Formula, Space group, Case, Functional, Remark, Result
otherwise H-covered Si(001)-2×1, -, "band of the twist of SiH2 bonded to Cl and Si (one mode per cell) at the reacting site after the step SiH2Cl2(g) → SiH2Cl* + Cl* (at the two atoms of one dimer (bare Si and bare Si)), 2.4 nm² cell", GGA-PBEsol, not checked against measurements; the product may have lower forms, absolute IR intensity A per cell (E-field perpendicular to the surface) 0.2 km/mol
amorphous SiO2 with 4.1 Si-CH3 per nm², -, "etch step (*O)3Si(CH3) + HF(g) + H2O(g) → (*O)3SiF + CH4(g) + H2O(g) (HF replacing CH3, with H2O as the proton's relay), at the Si that starts bonded to O at 1.61, O at 1.64, O at 1.66 and C at 1.84 Å, whose 1.84 Å bond breaks, 1.45 nm² cell", RPBE//r2SCAN+rVV10, not checked against measurements; one patch of a glass that a learned potential made; one site of one small amorphous model, combined adsorption energy E_ads of both molecules in the pre-reaction complex (negative if favourable) 0.02 eV
NH* on Mo(110) at a NH precoverage of 12.5 nm⁻², -, 1.12 nm² cell, rev-vdW-DF2, "this method missed its lab check on clean surfaces; the layer rearranges into a higher form than its reference, and a lower one may exist", "E_f (vs. NH3(g), H2(g)) -0.57 eV; ΔΔE_ads vs. clean surface (positive = weaker binding) 0.88 eV"
"dissociative ionization channel e⁻ + Ni(O2CH) → O2CH⁺ + Ni + 2e⁻ (gas phase, rearranged cation)", -, -, B2GP-PLYP-D3(BJ)//ωB97X-D3(BJ), not checked against measurements, thermochemical threshold E_th(0 K) 11.58 eV
surface-bound SiHCl3 on silicon-terminated NbSi2(10-12), -, -, detailed balance with unit sticking on r2SCAN+rVV10//rev-vdW-DF2, "the same calculation in rev-vdW-DF2 missed its lab check on binding energies; some starts fell apart, so it may be short-lived", "desorption rate constant at 200 °C, log10(k/s⁻¹) 12.3; desorption rate constant at 300 °C, log10(k/s⁻¹) 12.8; desorption rate constant at 400 °C, log10(k/s⁻¹) 13.1"
"oxygen interstitial defect in a-Ga-Zn-O, Ga/Zn = 1/1", -, "charge -1, with O bonded to Zn at 1.94 Å, Ga at 1.94 Å, Zn at 1.99 Å", r²SCAN, a learned potential made the glass, AIM charge q(O) of that atom -0.93 e
surface reaction CH3NC(CH3)(O)NCH3(ads) → Me-amd(ads) + O(ads) on Ru(0001), -, "Me-amd: N,N'-dimethylacetamidinate", r2SCAN+rVV10//rev-vdW-DF2, the same calculation in rev-vdW-DF2 missed its lab check, E_a from the adsorbed reactant 0.46 eV
SiMe3(OMe) adsorbed on bare α-Al2O3(0001), -, "coverage 0.73 per nm², intact", RPA+rSE@PBEsol//r2SCAN+rVV10, "not checked against measurements; at best metastable, as a reacted form is lower in r2SCAN+rVV10", "electronic adsorption energy ΔE_ads, exothermic negative -1.92 eV"
low-density amorphous InGaZnO4 (4.75 g/cm³), -, "O atom (bonded to 3 In; to 3 In and 1 Zn without the defect; 2.48 Å from the defect) at an O vacancy (charge +2; the missing O was bonded to 2 In and 1 Zn; nearest metals In at 2.2 Å, Zn at 2.3 Å, In at 2.4 Å, Ga at 3.2 Å and In at 3.5 Å)", r²SCAN, such values missed their lab check; a learned potential made the glass; includes a lasting rearrangement of the glass, ¹⁷O quadrupolar coupling constant C_Q 3.92 MHz; η_Q 0.66
"CH3CHCCCH2/RuSi(110) (CsCl-type, Ru/Si-terminated)", -, -, optB88-vdW//rev-vdW-DF2, the same calculation in rev-vdW-DF2 missed its lab check on binding energies, "adsorption Gibbs free energy ΔG_ads(T, p) at T = 200 °C and p = 10 Pa, harmonic approximation -0.80 eV; adsorption Gibbs free energy ΔG_ads(T, p) at T = 300 °C and p = 10 Pa, harmonic approximation -0.48 eV; adsorption Gibbs free energy ΔG_ads(T, p) at T = 400 °C and p = 10 Pa, harmonic approximation -0.17 eV"
amorphous In-Ga-Zn oxide (In:Ga:Zn = 4:2:3), -, "O atom (bonded to 2 In and 1 Zn; 2.98 Å from the defect) at interstitial H (charge +1; as a hydroxyl; nearest metals Zn at 2.4 Å, In at 2.5 Å, Zn at 2.6 Å, In at 2.7 Å and Ga at 3.0 Å)", r²SCAN, "not checked against measurements; a learned potential made the glass; without the cell's charged background, about 0.2 eV higher per unit of positive charge; with the core hole its sign may differ", "ΔE_B(O 1s, initial state) with respect to the pristine-film O average 0.23 eV; defect-induced initial-state shift in the O 1s binding energy of the same atom 0.09 eV"
RuAl, #221, "sulfur in an interstitial position (S_{i}), most stable site, S next to 2 Al and 4 Ru, S taken from S2 gas", r2SCAN+rVV10 on rescaled r2SCAN geometries, not checked against measurements, solution energy E_sol excluding zero-point energy 2.06 eV; energy of dissolution (r2SCAN ZPVE included) 2.13 eV
Si–C bond scission by water in the low-k SiOCH cluster model Si(OH)2F–CH3 under aqueous conditions, -, "3 further explicit waters, in pure water, direct path with no adduct", DLPNO-CCSD(T)/CBS//B3LYP-D4 plus ωB97M-V/SMD solvation, this method missed its lab check; the change with temperature is unreliable, common logarithm of the transition-state theory (TST) rate per bond per second in pure water at 80 °C -17.9; common logarithm of the transition-state theory (TST) rate per bond per second in pure water at 160 °C -14.0
gas-phase reaction Al(CH3)ClF → Al(CH3)F + Cl, -, -, a collision-limit estimate on PBE0-D3(BJ) with Lindemann falloff, not checked against measurements, decadic logarithm of the maximum rate coefficient in s⁻¹ at 300 °C in 100 Pa of N2 -27.8
TiSi2, #70, "Zn impurity, rich limits set by the pure elements or spontaneous vacancies, ignoring other compounds", RPBE on r2SCAN geometries, not checked against measurements, "Q_int (equilibrium, Ti-rich, from the most stable site) 2.97 eV; Q_int (equilibrium, Si-rich, from the most stable site) 2.20 eV"
gas-phase dissociative electron attachment e⁻ + HtBu-amd → CH3C(NH)NC(CH3)3 + tBu⁻, -, "parent molecule: N,N'-di-tert-butylacetamidine", PBE0-D3(BJ)//ωB97X-D3(BJ), not checked against measurements, thermochemical threshold E_th(0 K) 3.35 eV
clean Ir(111), -, "surface Ir atom (bonded to 9 Ir, and to Cl of the adsorbate; level with the adsorbate-free surface's top heavy atom; one of 3 alike) beside adsorbed atomic Cl, coverage 0.98 per nm²", r2SCAN ΔSCF on r2SCAN+rVV10 geometries, -, "binding energy E_b of the iridium 4f7/2 level with respect to the Fermi energy after calibration to one experimental line 60.45 eV; Ir 4f7/2 binding energy shift relative to the substrate peak -0.36 eV; Ir 4f7/2 initial-state shift vs. the substrate line -0.35 eV; Ir 4f7/2 XPS shift due to final-state effects, measured from the substrate's own peak -0.01 eV"
an isolated pair of neutral Pd and Os atoms, -, lowest electronic state found, scalar-relativistic r2SCAN, -, energy gap between the two lowest electronic configurations found at 1.5 Å 0.44 eV; energy gap between the two lowest electronic configurations found at 1.6 Å 0.05 eV; energy gap between the two lowest electronic configurations found at 1.8 Å 0.71 eV; energy gap between the two lowest electronic configurations found at 2 Å 0.70 eV; energy gap between the two lowest electronic configurations found at 2.2 Å 0.46 eV
gas-phase dissociation SnF4(NCMe)⁺ (rearranged) → SnF4⁺ + MeCN, -, NCMe: acetonitrile, ωB97M-V//ωB97X-D3(BJ), not checked against measurements, D(0 K) 3.85 eV
NO on the clean bixbyite Y2O3(111) surface, -, "coverage 0.52 per nm², intact", ωB97M-V//r2SCAN+rVV10, not checked against measurements, "electronic adsorption energy ΔE_ads, exothermic negative -0.33 eV"
"Sn-doped 4H-SiC (P6₃mc, 1.0×10²¹ cm⁻³, 2.08% of C sites substituted)", -, "periodic array of neutral dopants, site beside 4 Si (hexagonal), at the undoped r2SCAN lattice, site symmetry 3m, no spin-orbit coupling", HSE06 on r2SCAN geometries, "not checked against measurements; another form is close in energy, and other methods may prefer it", "root-mean-square matrix element for electron scattering by dopants, multiplied by the cell volume, at wavevector transfer 1.18 Å⁻¹ and 0.00 eV from the band edge 55 eV Å³"
•C≡Si_3 centre near the polar-face 4H-SiC/SiO2 interface, -, "0.8 Å into the 4H-SiC from interface 2, the C face, (000-1), of 4H-SiC against SiO2, total charge 0, reaction: C-H + H2O → C-OH + H2", HSE, "one path at one site in one model; an end point may not be fully relaxed; more than one step, with one saddle converged; not checked against measurements", ΔE‡ (forward) 4.32 eV
"TiO2 in the rutile structure with Ti partially replaced by Sc and V (1 and 1, respectively, in 8 formula units)", -, "lowest arrangement found, stress-free, space group P1", r2SCAN+rVV10, not checked against measurements, effective coordination number (ECoN) of V 4.4; maximum displacement of vanadium atoms from their ideal sites 0.29 Å; avg. bond distance for Sc 2.072 Å; minimum first-shell bond length R_min of Sc 2.042 Å; effective coordination number (ECoN) of Sc 6; maximum displacement of scandium atoms from their ideal sites 0.03 Å
the gas-phase dissociation Fe(CO)4(CNMe) → Fe(CO)4 + CNMe, -, CNMe: methyl isocyanide, PBE0-D3(BJ)//ωB97X-D3(BJ), not checked against measurements; the double hybrid and the other functionals disagree; a ground state's spin is unsure, bond cleavage energy at 0 K 1.80 eV
isolated neutral Mg–Zn diatomic system, -, lowest electronic state found, scalar-relativistic r2SCAN, -, highest occupied molecular orbital energy at a separation of 3 Å -4.45 eV
(3 NH2 + NH3)/AlN(0001) with one adsorbate atop every surface Al, -, "band of the scissor of NH2 bonded to Al (the higher in wavenumber of 2 such; 2 modes per cell), 1.0 nm² cell", rev-vdW-DF2, not checked against measurements; the slab has an unscreened polarization field, absolute IR intensity A per cell (E-field perpendicular to the surface) 0.0 km/mol
amorphous oxide with a metal composition of In:Ga:Zn = 2:3:1, -, "Ga atom (bonded to 4 O; 2.38 Å from the defect) at interstitial H (charge -1; as a hydroxyl; nearest metals Ga at 2.4 Å, In at 2.6 Å, Ga at 2.6 Å, In at 3.0 Å and Zn at 3.1 Å)", LAK on r2SCAN geometries, "such values missed their lab check; a learned potential made the glass; metals trap two of the electrons, and in HSE06 such forms are almost never as stable as charge +1", gallium-71 quadrupolar coupling C_Q 20.3 MHz
"splitting of surface-bound SiICH3 into surface-bound CH3 and SiI on the Si-terminated (210) face of TiSi (b shortest, a longest)", -, -, harmonic transition-state theory on rev-vdW-DF2, this method missed its lab check on barriers, log₁₀ of the forward rate constant k_f (s⁻¹) at 200 °C 0.9; log₁₀ of the forward rate constant k_f (s⁻¹) at 300 °C 3.0; log₁₀ of the forward rate constant k_f (s⁻¹) at 400 °C 4.5; log10 of the reverse reaction rate per site in s⁻¹ at unit coverages and 300 °C 8.5
Si-N cleavage reaction in silicon nitride wet etching by aqueous OH⁻ (model cluster Si(NH2)2F-N(SiH3)2), -, "3 further explicit waters, etchant at 1 mol/L, associative path", ωB97M-V/SMD//B3LYP-D4, "this method missed its lab check; probably overstates the barrier, as another protonated group would leave first; ωB97M-V's Si-N barriers are far below those from measured etch rates", gas-phase ΔE_el part of the activation Gibbs energy at 25 °C -29.3 kJ mol⁻¹; continuum solvation contribution to the Gibbs energy of activation at 25 °C 77.3 kJ mol⁻¹; ZPE correction to the activation free energy at 25 °C -3.1 kJ mol⁻¹; ΔH_therm contribution to ΔG‡(25 °C) -3.7 kJ mol⁻¹; entropic contribution (−TΔS‡) to the Gibbs free energy of activation at 25 °C 9.5 kJ mol⁻¹
Li5Ni3N3, #189, -, r²SCAN, not checked against measurements, fraction of the Fermi surface area on open sheets 100 %
ordered Hf0.5Zr0.5O2, #7, "substitutional aluminum impurity at the hafnium site (AlHf), polar orthorhombic phase, Hf and Zr in alternate (001) planes, charge 0, spin 1/2, about C1 symmetry, nucleus: Zr with 7 O at 2.01 to 2.40 Å, 2.4 Å from the atom with the most spin", HSE, "a lower, rearranged state exists; the isotropic part is numerically unsure by about 3 MHz; the isotropic part lacks core polarization", ⁹¹Zr Fermi contact term A_iso 5.05 MHz
C2H6 adsorbed on bare bixbyite In2O3(111), -, "coverage 0.56 per nm², intact", ωB97M-V//r2SCAN+rVV10, -, "electronic adsorption energy ΔE_ads, exothermic negative -0.44 eV"